First-principles data

Within DFT (r2SCAN), the (010) surface of La2MnNiO6 [P21/c] (8.1 Å film) is found to have a total magnetic moment per atom of 0.50 μB per atom.
Within HSEsol, Ga_Al in InAlB4N6 [#156] (substitution level 1/4) is found to have a calculated widest DOS gap near the Fermi level EF of 1.160 eV and a calculated occupied-unoccupied gap of 1.160 eV.
Within DFT (r2SCAN), Ti3Ta2Ru4Co [P4mm] is found to have an average DOS within approximately ±0.2 eV of the Fermi level of 0.892 states/eV per atom.
CoAl3 [#136] was studied in DFT-PBEsol, where its V/N equals 14.9 Å^3/atom.
V2PtSi2 [P4/mbm] was studied in DFT-PBEsol, where its bulk modulus B0 equals 208 GPa.
The (110) surface of NbCo2Al3 [P4/mmm] (8.0 Å film) was studied in hybrid DFT (HSE06), where its average DOS within approximately ±0.2 eV of the Fermi level equals 0.464 states/eV per atom.
Within DFT (r2SCAN), Na4In4AsP3 [#1] (remark: doubtful) is found to have an electron effective mass m* of 0.30 mₑ.
A neutral Zr-on-Sc antisite in ScHf3Zr2 [P-62m] (48-atom cell, from the pure elements) was studied in DFT (r2SCAN), where its formation energy equals 0.10 eV.
The (11-20) face of Ti4InGeN2 [#187] (film thickness 7.6 Å) was studied in DFT-PBEsol, where its average DOS within approximately ±0.2 eV of the Fermi level equals 0.565 states/eV per atom.
Within PBEsol+DMFT, WVS4 [#164] is found to have a largest paramagnetic-state d-shell local moment at long times of 0.476 μ_B and a max. instantaneous d moment of 1.810 μ_B.
Within DFT (r2SCAN), the (110) surface of Fe2Co3Pt5 [P4/mmm] (5.7 Å film) is found to have a WF of 5.00 eV.
Sc_Sn (site 2 of 2) in SnS2 (tin disulfide) [#166] (substitution level 1/12) was studied in r2SCAN+D3(BJ), where its substitution energy E_sub equals -2.47 eV.
Within DFT (r2SCAN), the (100) face of Mg4NiO5 [#12] (film thickness 17.1 Å) is found to have a surface energy per unit area of 3.43 J m-2.
Within r2SCAN+SOC, Zr3AlN2 [#194] is found to have an average DOS within approximately ±0.4 eV of the Fermi level of 0.412 states/eV per atom.
Within DD-RSH-CAM, CaCdOS [#25] is found to have a calculated band gap Eg of 1.73 eV.
Within HISS, V_Ni^{0} (5-fold site) in La2Ni3Zn5 [#115] (periodic cell with 30 atoms) is found to have an average DOS within approximately ±0.4 eV of the Fermi level of 0.420 states/eV per atom.
Within rMS-RPBEl, a (010) thin film of Ru2CuAl3 (roughly 12 Å in thickness, a {110} face of the cubic parent, outermost ruthenium substituted with tungsten) is found to have an average DOS within approximately ±0.2 eV of the Fermi level of 0.421 states/eV per atom.
Within rVV10, a two-dimensional crystal of Zr2TaSe5Te [#8] (2 layers thick) is found to have an average DOS within approximately ±0.2 eV of the Fermi level of 0.427 states/eV per atom.
Within hybrid DFT (HSE06), YB2C2 [I4/mcm] is found to have an average DOS within approximately ±0.4 eV of the Fermi level of 0.150 states/eV per atom.
Within HSE12s, the (010) face of La3PSe2 [#12] (film thickness 6.4 Å) (remark: doubtful: it includes the strain energy of another functional's geometry) is found to have a surface energy per unit area of 1.23 J m-2.
Within DFT-PBEsol, H_i^{0} in KVS2O8 [#12] (supercell size: 36 atoms, reference: pure elements) is found to have a formation energy of 0.78 eV.
Within DFT-PBEsol, the (11-20) face of CdSn2As2 [#166] (film thickness 4.0 Å) is found to have a WF of 4.47 eV.
Hf_Ta in Ti2TaSi6 [#21] (substitution level 1/4) was studied in DFT-PBEsol, where its substitution energy E_sub equals 0.31 eV.
I_Se in a sheet of VSe2 (vanadium diselenide) (4.17% I substitution) was studied in HLE16 (remark: doubtful), where its WF equals 6.85 eV.
Experiment gives undoped ZnSe (F-43m) a band gap of 2.8 eV (bulk). Within DFT (r2SCAN), Pb_Zn in ZnSe (zinc selenide) (6.25% Pb substitution) is found to have a calculated widest DOS gap near the Fermi level EF of 1.252 eV and a calculated occupied-unoccupied gap of 1.252 eV.
Within DFT (r2SCAN), the (110) surface of rock-salt InAs [Fm-3m] (8.0 Å film) is found to have an avg. NN distance rNN of 2.712 Å, a separation of the film's two opposite outermost atomic planes of 6.212 Å and a minimum distance between any two atoms of 2.711 Å.
Within DFT-PBEsol, the (110) face of Sc3Co2Zn [#123] (film thickness 8.7 Å) is found to have a WF of 3.77 eV.
Within DFT (r2SCAN), Li_i^{0} in FrKCl2 [#166] (periodic cell with 28 atoms) (remark: doubtful: the moment doesn't fit the electron count, so bands are partly filled on this k-mesh) is found to have a net spin magnetization integrated over the cell of 0.750 μ_B and a maximum local spin moment of 0.074 μ_B.
Within r2SCAN+D3(BJ), V_Se^{0} (site 5 of 5) in ordered Sn0.8Ge0.2Se2 [#164] (periodic cell with 45 atoms) is found to have a mean outward displacement of first-shell atoms from the defect site of 0.054 Å and a displacement d_max of the most displaced host atom of 0.590 Å.
The (100) surface of La3AuAg3 [Imm2] (9.3 Å film) was studied in vdW-DF-cx, where its average DOS within approximately ±0.2 eV of the Fermi level equals 0.875 states/eV per atom.
Within v2-sregTM, Sr_Ba in BaPd5 [#191] (substitution level 1/6) is found to have an average DOS within approximately ±0.4 eV of the Fermi level of 0.867 states/eV per atom.
In experiments on bulk Ga2O3 (α, corundum, R-3c), the band gap is 5.1 eV. Within hybrid DFT (HSE06), the (11-20) face of corundum-type gallium oxide (film thickness 5.0 Å) is found to have a calculated band gap Eg of 3.27 eV.